DFT results

We ran r2SCAN+rVV10 on C12H4N2S2 (P-1, triclinic) and found that its formation energy is 0.27 eV per atom.
When LiCaPuCl6 (P-31c, trigonal) is calculated with r2SCAN+rVV10, the formation energy is -2.48 eV per atom.
We ran r²SCAN on LaPt2Cu (R-3m, rhombohedral) and found that its formation energy is -0.87 eV per atom.
When Y3Rh2Sn7 (Cmmm, orthorhombic) is calculated with r²SCAN, the formation energy is -0.60 eV per atom.
We ran r2SCAN+U on K2Fe2(SO4)3 (P212121, orthorhombic) and found that its formation energy is -1.83 eV per atom.
When V8Ru (I4/mmm, tetragonal) is calculated with r²SCAN, the formation energy is -0.17 eV per atom.
We ran r2SCAN+rVV10 on C22H18N4O4 (P-1, triclinic) and found that its formation energy is -0.17 eV per atom.
We ran r²SCAN on Ba5In4 (C2/m, monoclinic) and found that its formation energy is -0.50 eV per atom.
When LaZnSn (P63/mmc, hexagonal) is calculated with r²SCAN, the formation energy is -0.72 eV per atom.
When KNa2BO3 (Pmmn) is calculated with r²SCAN, the formation energy is -2.15 eV per atom.
We ran r²SCAN on Y4Si3 (I-43d, cubic) and found that its formation energy is -0.83 eV per atom.
When CdScO(AsO4) (C2/c, monoclinic) is calculated with r²SCAN, the formation energy is -2.17 eV per atom.
We ran r²SCAN on BaCaCuGe3 (Fmmm, orthorhombic) and found that its formation energy is -0.55 eV per atom.
When YPtAg2 (I4/mmm, tetragonal) is calculated with r²SCAN, the formation energy is -0.59 eV per atom.
When Cs2PaUO6 (Fm-3m, cubic) is calculated with r²SCAN, the formation energy is -3.20 eV per atom.
When Nb5W4Rh (P4/mmm, tetragonal) is calculated with r²SCAN, the formation energy is -0.11 eV per atom.